compound; symmetry; case; functional; remark; energy difference ΔE relative to the ferromagnetically initialised solution [meV per Cr atom]
CrInO3; Pna21; spins alternating (010) planes; TPSS; doubtful: it includes the strain energy of another functional's geometry; -41.44
Zr4Cr2C3N3; P4mm; no spin; LDA; doubtful: it includes the strain energy of another functional's geometry; -151.3
CuAl2-type chromium diantimonide; -; spins alternating (100) planes; revTPSS; doubtful: it includes the strain energy of another functional's geometry; 58.11
spinel cadmium thiochromite; -; no spin; r2SCAN; doubtful: it includes the strain energy of another functional's geometry; 2220
CrCaCl5; C2/c; spins alternating (001) planes; RPBE+U; doubtful: it includes the strain energy of another functional's geometry; 8.32
NiAs-type CrTe; P63/mmc; spins alternating (10-10) planes; LDA; doubtful: it includes the strain energy of another functional's geometry; 32.31
Cr3LiO8; Pnnm; no spin; r2SCAN; -; 608.9
Cr2CN; R-3m; spins alternating (0001) planes; AM05; doubtful: it includes the strain energy of another functional's geometry; 47.64
CrTaN2; P3m1; no spin; WC; doubtful: it includes the strain energy of another functional's geometry; 68.97
Cr4TaC5; R-3m; no spin; LAK; doubtful: it includes the strain energy of another functional's geometry; 555.3
NiAs-type chromium monoantimonide; P63/mmc; no spin; SCAN; doubtful: it includes the strain energy of another functional's geometry; 995.2